{"compound": "Cu2PtNiAl4", "space_group": "P4/mmm", "method": "optB88-vdW", "remark": "doubtful: it includes the strain energy of another functional's geometry", "energy of mixing ΔE_mix (reference states: Pt3NiAl4 and Cu3NiAl4, both in space group P4/mmm) [meV per atom]": -27.56}